Computed values

Compound  Symmetry  System  Theory  Remark  Result
Sc3GeS2  Immm  (001) surface, 11.2 Å film  DFT-HSE06  -  average DOS within approximately ±0.2 eV of the Fermi level 0.342 states/eV per atom
ordered Zr2.5Ti0.5Si2  P4/m, no. 83  -  SG4  -  average DOS within approximately ±0.4 eV of the Fermi level 0.761 states/eV per atom; energy relative to the composition-weighted average of Ti3Si2 and Zr3Si2 in their P4/mbm forms 4.256 meV atom⁻¹
Sr2SiO4  Fddd, no. 70  -  DFT-PBEsol  doubtful  hole eff. mass (directional harmonic avg.) 2.153 m_e
In4HfSn2O12  P1, no. 1  -  DFT-PBEsol  doubtful  hole eff. mass (directional harmonic avg.) 3.674 m_e
Pt4Bi3SbSe4  Cm, no. 8  -  DFT (LDA)  doubtful: it includes the strain energy of another functional's geometry  energy relative to the composition-weighted average of PtSbSe and PtBiSe in their Pmn21 forms -2.272 meV atom⁻¹
Ti2GeN  R-3m, no. 166  neutral point defect Vac_{N}, 28-atom cell, from the pure elements  DFT-HSE06  doubtful: it includes the strain energy of another functional's geometry  ΔEf 4.0 eV
TiPdSi  P-62m, no. 189  -  r²SCAN+SOC  -  ΔHf -0.8 eV atom⁻¹
HgZn4S3Te2  Cm, no. 8  (010) surface, 4.1 Å film  DFT-r2SCAN  -  surface energy 0.2 J m-2